Computed values

formula; space group; case; method; calculated electronic band gap [eV]
ordered Ge1.5Si1.5N4; C2; +2.4% strain along the [001] axis, no transverse cell relaxation; LDA; 2.95
NiCrO4; Cmcm; -; PBE; 0.49